Computed values

Q: What does ωB97M-V/SMD//B3LYP-D4 give for the aqueous reaction NH2OH + Ge(OH)2(GeH3)2 → Ge(OH)2(GeH3)(ONH2) + GeH4 (undissociated molecules at 1 mol/L in pure water, no explicit solvent) (remark: checked against only a few measurements)?
A: The ΔG of reaction (25 °C) is -17.1 kJ mol⁻¹ and the reaction electronic energy is -9.5 kJ mol⁻¹.

Task: estimate the LC-ωPBE-D3(BJ)/SMD//B3LYP-D4 result for the aqueous reaction H2O + SiH2(OH)(SiH2OH) → SiH2(OH)2 + SiH3(OH) (undissociated molecules at 1 mol/L in pure water, no explicit solvent) (remark: checked against only a few measurements).
Answer: ΔG of reaction (25 °C) -114.0 kJ mol⁻¹

Q: What does DLPNO-CCSD(T)/CBS//B3LYP-D4 plus ωB97M-V/SMD solvation give for the reaction H₂O + SiH(OH)₂(OSiH₃) → SiH₃(OH) + SiH(OH)₃ in aqueous solution (in pure water, 1 M undissociated molecules, continuum solvation only) (remark: checked against only a few measurements)?
A: The ΔG of reaction (25 °C) is 6.7 kJ mol⁻¹.

Task: estimate the ωB97M-V/SMD//B3LYP-D4 result for the reaction H₂O₂ + GeF₂(GeH₃)₂ → H₂O + GeF₂(GeH₃)(OGeH₃) in aqueous solution (in pure water, 1 M undissociated molecules, continuum solvation only) (remark: checked against only a few measurements).
Answer: ΔG of reaction (25 °C) -375.6 kJ mol⁻¹ and reaction electronic energy -391.1 kJ mol⁻¹

Task: estimate the ωB97M-V/C-PCM//B3LYP-D4 result for the reaction H₂O₂ + Si(OH)₃(SnH₃) → H₂O + Si(OH)₃(OSnH₃) in aqueous solution (in pure water, 1 M undissociated molecules, continuum solvation only) (remark: checked against only a few measurements).
Answer: ΔG of reaction (25 °C) -462.3 kJ mol⁻¹

Q: What does ωB97M-V/SMD//B3LYP-D4 give for the reaction SiHF(SiH₃)₂ + H₂O₂ → SiHF(SiH₃)(OSiH₃) + H₂O in aqueous solution (in pure water, 1 M undissociated molecules, continuum solvation only) (remark: checked against only a few measurements)?
A: The ΔG of reaction (25 °C) is -527.6 kJ mol⁻¹ and the reaction electronic energy is -545.0 kJ mol⁻¹.

Task: estimate the r2SCAN-D4/SMD//B3LYP-D4 result for the reaction H₂O + SiCl₂(OH)₂ → HCl + SiCl(OH)₃ in aqueous solution (in pure water, 1 M undissociated molecules, continuum solvation only) (remark: checked against only a few measurements).
Answer: ΔG of reaction (25 °C) -17.0 kJ mol⁻¹

Q: What does PBE0-D3(BJ)/SMD//B3LYP-D4 give for the aqueous reaction HCl + Si(OH)3(SiH3) → SiCl(OH)3 + SiH4 (undissociated molecules at 1 mol/L in pure water, no explicit solvent) (remark: checked against only a few measurements)?
A: The ΔG of reaction (25 °C) is -105.2 kJ mol⁻¹.

Task: estimate the LC-ωPBE-D3(BJ)/SMD//B3LYP-D4 result for the aqueous reaction H3PO4 + Si(OH)3(OHf(OH)3) → P(O)(OH)2(OHf(OH)3) + Si(OH)4 (undissociated molecules at 1 mol/L in pure water, no explicit solvent) (remark: checked against only a few measurements).
Answer: ΔG of reaction (25 °C) -11.5 kJ mol⁻¹

Q: What does LC-ωPBE-D3(BJ)/SMD//B3LYP-D4 give for the transformation of Hf(NH₂)₃(NHHf(NH₂)₃) into HfCl(NH₂)₃ and Hf(NH₂)₄ by reaction with HCl under aqueous conditions (in pure water, 1 M undissociated molecules, continuum solvation only) (remark: checked against only a few measurements)?
A: The ΔG of reaction (25 °C) is -110.1 kJ mol⁻¹.

Task: estimate the ωB97M-V/C-PCM//B3LYP-D4 result for the aqueous reaction HF + GeH2(SiH3)2 → GeH2F(SiH3) + SiH4 (undissociated molecules at 1 mol/L in pure water, no explicit solvent) (remark: checked against only a few measurements).
Answer: ΔG of reaction (25 °C) -32.1 kJ mol⁻¹

Task: estimate the PBE0-D3(BJ)/SMD//B3LYP-D4 result for the reaction HF + Si(OH)(SiH₃)₃ → SiF(SiH₃)₃ + H₂O in aqueous solution (in pure water, 1 M undissociated molecules, continuum solvation only) (remark: checked against only a few measurements; the continuum hydrates HF too weakly).
Answer: ΔG of reaction (25 °C) -28.7 kJ mol⁻¹

Task: estimate the LC-ωPBE-D3(BJ)/SMD//B3LYP-D4 result for the reaction HF + Si(SiH₃)₃(SiH₂OH) → SiH₂F(OH) + SiH(SiH₃)₃ in aqueous solution (in pure water, 1 M undissociated molecules, continuum solvation only) (remark: checked against only a few measurements; the continuum hydrates HF too weakly).
Answer: ΔG of reaction (25 °C) -121.6 kJ mol⁻¹

Q: What does ωB97M-V/C-PCM//B3LYP-D4 give for the formation of [In(OH)₄]⁻ and NH₃ from [In(OH)₃(NH₂)]⁻ and H₂O in aqueous solution (in pure water, 1 M undissociated molecules, continuum solvation only) (remark: checked against only a few measurements)?
A: The ΔG of reaction (25 °C) is -45.8 kJ mol⁻¹.

Task: estimate the r2SCAN-D4/SMD//B3LYP-D4 result for the reaction SiF₂(GeH₃)₂ + H₂O → SiF₂(OH)(GeH₃) + GeH₄ in aqueous solution (in pure water, 1 M undissociated molecules, continuum solvation only) (remark: checked against only a few measurements).
Answer: ΔG of reaction (25 °C) -110.2 kJ mol⁻¹

Task: estimate the DLPNO-CCSD(T)/CBS//B3LYP-D4 plus ωB97M-V/SMD solvation result for the aqueous reaction HF + H10N6Si4 (SMILES N1[SiH]2N[SiH]3N[SiH]1N[SiH](N2)N3) → H11FN6Si4 (SMILES N[SiH]1N[SiH]2N[SiH](F)N[SiH](N1)N2) (in pure water, 1 M undissociated molecules, continuum solvation only) (remark: checked against only a few measurements; the continuum hydrates HF too weakly).
Answer: ΔG of reaction (25 °C) -138.2 kJ mol⁻¹

Task: estimate the ωB97M-V/C-PCM//B3LYP-D4 result for the formation of [GeF₄(OH)]⁻ and HF from [GeF₅]⁻ and H₂O in aqueous solution (in pure water, 1 M undissociated molecules, continuum solvation only) (remark: checked against only a few measurements).
Answer: ΔG of reaction (25 °C) 20.6 kJ mol⁻¹

Q: What does r2SCAN-D4/SMD//B3LYP-D4 give for the reaction Si(CH₃)₃(NHSiH₃) + HF → SiF(CH₃)₃ + SiH₃(NH₂) in aqueous solution (in pure water, 1 M undissociated molecules, continuum solvation only) (remark: checked against only a few measurements; the continuum hydrates HF too weakly)?
A: The ΔG of reaction (25 °C) is -87.9 kJ mol⁻¹.

Task: estimate the ωB97M-V/SMD//B3LYP-D4 result for the reaction SiF₂(NH₂)₂ + H₂O → NH₃ + SiF₂(OH)(NH₂) in aqueous solution (in pure water, 1 M undissociated molecules, continuum solvation only) (remark: checked against only a few measurements).
Answer: ΔG of reaction (25 °C) -37.9 kJ mol⁻¹ and reaction electronic energy -27.9 kJ mol⁻¹

Task: estimate the ωB97M-V/SMD//B3LYP-D4 result for the aqueous reaction CH3C(O)OOH + GeH2(OH)(SiH3) → CH3COOH + GeH(OH)2(SiH3) (undissociated molecules at 1 mol/L in pure water, no explicit solvent) (remark: checked against only a few measurements).
Answer: ΔG of reaction (25 °C) -378.6 kJ mol⁻¹ and reaction electronic energy -387.2 kJ mol⁻¹

Q: What does r2SCAN-D4/SMD//B3LYP-D4 give for the aqueous reaction H2O + SiH3(GeH3) → SiH2(OH)(GeH3) + H2 (undissociated molecules at 1 mol/L in pure water, no explicit solvent) (remark: checked against only a few measurements)?
A: The ΔG of reaction (25 °C) is -54.0 kJ mol⁻¹.

Task: estimate the DLPNO-CCSD(T)/CBS//B3LYP-D4 plus ωB97M-V/SMD solvation result for the aqueous reaction CH3C(O)OOH + H15FOSi10 (SMILES O[Si]1(F)[SiH]2[SiH2][SiH]3[SiH2][SiH]([SiH2]2)[SiH2][SiH]1[SiH2]3) → CH3COOH + H15FO2Si10 (SMILES O[Si]1(F)O[SiH]2[SiH2][SiH]3[SiH2][SiH]([SiH2]2)[SiH2][SiH]1[SiH2]3) (in pure water, 1 M undissociated molecules, continuum solvation only) (remark: checked against only a few measurements).
Answer: ΔG of reaction (25 °C) -524.7 kJ mol⁻¹

Task: estimate the LC-ωPBE-D3(BJ)/SMD//B3LYP-D4 result for the reaction CH₃C(O)OOH + Si(OH)(GeH₃)(SiH₃)₂ → CH₃COOH + Si(OH)(SiH₃)₂(OGeH₃) in aqueous solution (in pure water, 1 M undissociated molecules, continuum solvation only) (remark: checked against only a few measurements).
Answer: ΔG of reaction (25 °C) -442.1 kJ mol⁻¹

Task: estimate the r2SCAN-D4/SMD//B3LYP-D4 result for the aqueous reaction H2O2 + GeH2(GeH3)2 → GeH2(OOH)(GeH3) + GeH4 (undissociated molecules at 1 mol/L in pure water, no explicit solvent) (remark: checked against only a few measurements).
Answer: ΔG of reaction (25 °C) 14.4 kJ mol⁻¹

Q: What does PBE0-D3(BJ)/SMD//B3LYP-D4 give for the reaction HBr + In(OH)₂(AsH₂)(H₂O) → AsH₃ + InBr(OH)₂(H₂O) in aqueous solution (in pure water, 1 M undissociated molecules, continuum solvation only) (remark: checked against only a few measurements)?
A: The ΔG of reaction (25 °C) is -58.4 kJ mol⁻¹.

Task: estimate the ωB97M-V/C-PCM//B3LYP-D4 result for the aqueous reaction HF + Si(OH)2(NHSiH3)(OP(O)(OH)2) → SiH3(NH2) + SiF(OH)2(OP(O)(OH)2) (in pure water, 1 M undissociated molecules, continuum solvation only) (remark: checked against only a few measurements).
Answer: ΔG of reaction (25 °C) -62.5 kJ mol⁻¹

Q: What does ωB97M-V/SMD//B3LYP-D4 give for the reaction HF + Ge(OH)(GeH₃)₂(SiH₃) → GeF(OH)(GeH₃)₂ + SiH₄ in aqueous solution (in pure water, 1 M undissociated molecules, continuum solvation only) (remark: checked against only a few measurements; the continuum hydrates HF too weakly)?
A: The ΔG of reaction (25 °C) is -62.9 kJ mol⁻¹ and the reaction electronic energy is -54.0 kJ mol⁻¹.

Task: estimate the PBE0-D3(BJ)/SMD//B3LYP-D4 result for the reaction HF + SiH(OH)(SiH₃)₂ → SiHF(OH)(SiH₃) + SiH₄ in aqueous solution (in pure water, 1 M undissociated molecules, continuum solvation only) (remark: checked against only a few measurements; the continuum hydrates HF too weakly).
Answer: ΔG of reaction (25 °C) -120.4 kJ mol⁻¹

Q: What does DLPNO-CCSD(T)/CBS//B3LYP-D4 plus ωB97M-V/SMD solvation give for the aqueous reaction H2O2 + H14OSi9 (SMILES O[Si]12[SiH2][SiH]3[SiH2][SiH]([SiH2][SiH]1[SiH2]3)[SiH2]2) → H2O + H14O2Si9 (SMILES O[Si]12O[SiH2][SiH]3[SiH2][SiH]([SiH2][SiH]1[SiH2]3)[SiH2]2) (in pure water, 1 M undissociated molecules, continuum solvation only) (remark: checked against only a few measurements)?
A: The ΔG of reaction (25 °C) is -513.6 kJ mol⁻¹.

Task: estimate the r2SCAN-D4/SMD//B3LYP-D4 result for the reaction H₂O + GeF(OH)₂(OSiH₃) → SiH₃(OH) + GeF(OH)₃ in aqueous solution (in pure water, 1 M undissociated molecules, continuum solvation only) (remark: checked against only a few measurements).
Answer: ΔG of reaction (25 °C) -5.0 kJ mol⁻¹

Q: What does ωB97M-V/C-PCM//B3LYP-D4 give for the aqueous reaction H2SO4 + Al(OH)2(NHAl(OH)2(H2O))(H2O) → S(O)2(OH)(OAl(OH)2(H2O)) + Al(OH)2(NH2)(H2O) (undissociated molecules at 1 mol/L in pure water, no explicit solvent) (remark: checked against only a few measurements)?
A: The ΔG of reaction (25 °C) is -64.2 kJ mol⁻¹.

Q: What does LC-ωPBE-D3(BJ)/SMD//B3LYP-D4 give for the transformation of Ta(O)(OH)₂(OTa(O)(OH)₂) into Ta(O)Br(OH)₂ and Ta(O)(OH)₃ by reaction with HBr under aqueous conditions (in pure water, 1 M undissociated molecules, continuum solvation only) (remark: checked against only a few measurements)?
A: The ΔG of reaction (25 °C) is -4.4 kJ mol⁻¹.